DFT results

IrPd2Sn4, (10-11)-oriented film, film thickness ~11 Å, plane indexed on the ordered lattice, Pb replacing the outermost Sn atoms; DFT-r2SCAN; work function: 3.97 eV
WMoS3Se, atomically thin sheet; DFT-PBEsol (remark: doubtful); VBM depth below vacuum: 5.89 eV
A15 Mo3Ir, substitutional In impurity at the Ir site, 1 in every 8 substituted; DFT (LDA); DOS within ~0.4 eV of E_F: 1.032 states/eV per atom
ordered IrIn0.5Ga0.5 (P4/mmm), (110) surface, d_slab = 12.6 Å; r²SCAN+SOC; DOS within ~0.2 eV of E_F: 0.526 states/eV per atom
ordered ReS0.5Se1.5 (P-1), atomically thin sheet, 2-layer slab; r²SCAN+D3(BJ); conduction band minimum below the vacuum level: 4.16 eV
Mo6PtAl (P-4m2), neutral Mo antisite on the Pt site, simulation box of 32 atoms; r²SCAN+SOC; DOS within ~0.4 eV of E_F: 0.676 states/eV per atom
potassium dichloroiodate(I) (C2/c), (001) surface, d_slab = 8.7 Å; sX-LDA (remark: doubtful: it includes the strain energy of another functional's geometry); surface formation energy: 0.09 J m-2
NaAcTe2 (R-3m), (11-20) surface, 7.1 Å film; DFT-r2SCAN; calculated E_gap: 1.43 eV
La2IrPd (Fm-3m), (110) surface, d_slab = 10.1 Å; rev-vdW-DF2 (remark: doubtful: it includes the strain energy of another functional's geometry); surface formation energy: 0.98 J m-2
La3Te2S (P-3m1), neutral La vacancy (next to 6 Te), 24-atom cell; N12; DOS within ~0.4 eV of E_F: 0.969 states/eV per atom
SrMgZn (P-6m2); DFT (LDA) (remark: doubtful: it includes the strain energy of another functional's geometry); ΔH_f: -0.08 eV atom⁻¹
InAl2Sb3 (Imm2), (010) surface, 13.3 Å film; DFT (LDA); conduction band minimum below the vacuum level: 4.10 eV